Simulation summary

Within PET-OMat-S (machine-learned potential), ordered Sc0.5Al0.25Ga0.25N (space group #2) (P-1 order with 80% unlike pairs) is found to have a Hill shear modulus of 130.1 GPa, a polycrystalline Young's modulus (Hill) of 320.4 GPa, a maximum phonon frequency at Γ (simulation cell) of 683.7 cm^-1, a total-energy difference E − E(ordered Cm) of 4.031 meV/atom, a Hill-averaged Poisson ratio of 0.232 and a longitudinal wave velocity of the polycrystalline aggregate of 8.781 km/s.

PbSrHf2O6 (space group #123) (on the lattice of BaSrHf2O6) was studied in GGA-PBEsol, where its average nearest-neighbor distance equals 2.238 Å and its average Pb-site bond length (12 nearest neighbors) equals 2.949 Å.

Within PET-OMat-S (machine-learned potential), VCuO4 (space group Imma) (+3% uniaxial strain along [001], other dimensions held) is found to have a strain-induced change in total energy of 1.123 meV/atom and an axial stress under uniaxial loading (tensile positive) of 0.927 GPa.

Within r²SCAN, MoSiC2 (space group P3m1) is found to have a DOS within ~0.2 eV of EF of 0.434 states/eV per atom.